Task: estimate the r2SCAN's bands with HSE06's correction to the gap (with spin-orbit coupling) result for Ga2Al4O9 (P-3c1) (temperature: 300, carriers: holes, doping: 19).
Answer: calculated SOC-corrected band gap 6.60 eV